DFT results

Sr<sub>2</sub>Pt<sub>4</sub>CuGe<sub>3</sub> (space group P-4m2) by r²SCAN → ΔE<sub>f</sub> -0.78 eV per atom